NaTlZrF6 (P-31c) by r²SCAN => principal component of the electric field gradient at the zirconium site 2.37 ×10²¹ V/m², quadrupole asymmetry parameter for zirconium 0.00, size of the Zr NMR quadrupolar coupling C<sub>Q</sub> 10.1 MHz, maximum zirconium nuclear quadrupole resonance (NQR) frequency 3.03 MHz, principal component of the electric field gradient at the fluorine site 2.32 ×10²¹ V/m², quadrupole asymmetry parameter for fluorine 0.24
AlMn<sub>2</sub>Hf<sub>3</sub> (P4/mmm) by r²SCAN => principal component of the electric field gradient at the manganese site 2.25 ×10²¹ V/m², quadrupole asymmetry parameter for manganese 0.00, size of the Mn NMR quadrupolar coupling C<sub>Q</sub> 18.0 MHz, maximum manganese nuclear quadrupole resonance (NQR) frequency 5.39 MHz, principal component of the electric field gradient at the aluminum site -0.63 ×10²¹ V/m², quadrupole asymmetry parameter for aluminum 0.00
Ni<sub>5</sub>Se<sub>6</sub>O<sub>16</sub>H<sub>2</sub>Cl<sub>4</sub> (C2/c) by r2SCAN+U => principal component of the electric field gradient at the hydrogen site 3.22 ×10²¹ V/m², quadrupole asymmetry parameter for hydrogen 0.17, size of the H NMR quadrupolar coupling C<sub>Q</sub> 0.223 MHz, maximum hydrogen nuclear quadrupole resonance (NQR) frequency 0.176 MHz
Ga<sub>6</sub>ZnHf (P4/mmm) by r²SCAN => principal component of the electric field gradient at the hafnium site 2.17 ×10²¹ V/m², quadrupole asymmetry parameter for hafnium 0.00, size of the Hf NMR quadrupolar coupling C<sub>Q</sub> 177 MHz, maximum hafnium nuclear quadrupole resonance (NQR) frequency 37.9 MHz, principal component of the electric field gradient at the zinc site -2.71 ×10²¹ V/m², quadrupole asymmetry parameter for zinc 0.00